DFT results

r2SCAN+rVV10//rev-vdW-DF2 run on atomic H adsorbed on Ru(10-15) precovered with 1.8 chd per nm², 1.69 nm² cell, chd: 1,3-cyclohexadiene (remark: the same calculation in rev-vdW-DF2 missed its lab check on clean surfaces; the clean surface's cell may differ in width) finished: ΔE_ads relative to the clean surface (positive = weaker adsorption) = 0.00 eV
LAK ΔSCF on r2SCAN geometries run on Mo(110)/m-HfO2(010)/Mo(110) stack with 5.6 extra O atoms per nm², Hf atom (bonded to 1 N at 2.03 Å and 5 O at 2.11 to 2.21 Å; bonded to the added N; 3.2 Å into the monoclinic HfO2(010) from the electrode's outer plane) at N on O's site (4.5 Å into the monoclinic HfO2(010) from the electrode's outer plane) in a stack (remark: atoms' shifts narrowly missed their lab check; one small model of the interface; the oxide's binding energies are probably too high) finished: ΔEB(Hf 4f) relative to HfF4 vapor (solid referred to the Fermi level, vapor to the vacuum level) = -9.02 eV
B3LYP-D4/C-PCM run on the first intermediate in the aqueous cleavage of the Si-Ge bond of Si(OH)3-GeH3 (a cluster model of SiGe) by HF2⁻ with NH4⁺, 3 further explicit waters, etchant at 1 mol/L, its parts already together, associative path; at this point: adduct finished: Si(central)–Ge(leaving) bond length = 2.401 Å, length of the new Si-F bond = 1.760 Å, entering group–reaction centre–leaving group bond angle = 90 deg
DD-r2SCAN run on monoclinic HfO2 (No. 14), Lu_{Hf}–V_{O} complex, at the O site with 3 Hf neighbors (average distance 2.08 Å), spin moment 0 μB in the -1 charge state and 1 μB in the -2 charge state (remark: the pair isn't bound at some charges) finished: total mass-weighted distortion ΔQ (-1/-2) = 2.10 amu^½ Å, largest atomic displacement between the -1 and -2 charge states = 0.12 Å
PBEsol on r2SCAN geometries run on Zn on Cu's site in amorphous Cu50Zr50, mean over sites (remark: not checked against measurements; a learned potential made the glass; only 1 site gave a value; sites were chosen for an easy hop of the host's atom) finished: binding energy of the solute–V_Cu pair at neighbouring sites (positive = bound) = -0.01 eV
HSE06 on r2SCAN geometries run on amorphous InGaZnO4 (cooled at 3 K/ps), Zn atom (bonded to 5 O; 2.92 Å from the defect) at an O vacancy with one H 2.1 Å away (charge -1; as H on metal; the missing O was bonded to 2 In, 1 Ga and 1 Zn; the metals nearest to the vacant site are In at 1.3 Å, In at 2.1 Å, Ga at 2.3 Å, Zn at 2.7 Å and Ga at 3.4 Å) (remark: such values missed their lab check; a learned potential made the glass; metals trap two of the electrons, and in HSE06 such forms are almost never as stable as charge +1) finished: ⁶⁷Zn quadrupole coupling constant (C_Q) = -27.3 MHz
RPBE//rev-vdW-DF2 run on the reaction CH3C(O)CHC(CH2)O* → CH3CCHC(CH2)O* + O* on Al/Cu-terminated θ-CuAl2(101) finished: reaction barrier measured from the adsorbed reactant = 1.00 eV
r²SCAN run on H-decorated In vacancy near the interface of amorphous HfO2 on amorphous In2O3, 0.8 Å into the a-In2O3 from interface 1 (remark: one site in one model; the carrier is trapped on other atoms nearby; not checked against measurements) finished: energy required to remove the H atom to a free neutral atom at fixed defect charge 0 = 4.69 eV
PBEsol run on SrTiO3 in the perovskite structure with 2 Nd and 2 Al substituting for Sr and Ti, respectively, per 8 f.u., single SQS supercell, relaxed to zero stress, Cm symmetry, pseudocubic lattice with a ≤ b ≤ c, monodomain at 0 K, strain clamped (remark: the same calculation in r2SCAN+rVV10 missed its lab check; functionals disagree on whether it's polar; the cell is polar, so this may be a frozen ferroelectric's response; omits the quantum motion that keeps real SrTiO3 non-polar) finished: lowest principal static dielectric constant = 100, middle eigenvalue of the static dielectric tensor = 145, ε_static (largest eigenvalue) = 188
optB88-vdW on rev-vdW-DF2 geometries run on bare Ag(111), ordered monolayer of the alkyne C6H10 (R-C≡CH → RCC* + ½ H2, R = butyl) (remark: this kind of calculation missed its lab check) finished: most favourable monolayer density in terms of energy per molecule (of 3.97, 4.63 and 5.56) = 3.97 molecules/nm²
HSE06 on r2SCAN geometries run on amorphous In-Ga-Zn oxide (In:Ga:Zn = 1:3:2), O atom (bonded to 2 Ga and 1 Zn at 1.86 to 1.99 Å), defect-free, quenched sample 6 (remark: such values missed their lab check; a learned potential made the glass) finished: oxygen-17 quadrupolar coupling C_Q = 4.87 MHz
r²SCAN run on AlN (No. 216), (111) cleavage, interlayer spacing 1.89 Å at the cut, Al termination on one face and N on the other finished: maximum local magnetic moment at a rigid opening of 1.9 Å = 0.35 μB, maximum local magnetic moment at a rigid opening of 2.6 Å = 0.42 μB, maximum local magnetic moment at a rigid opening of 3.6 Å = 0.44 μB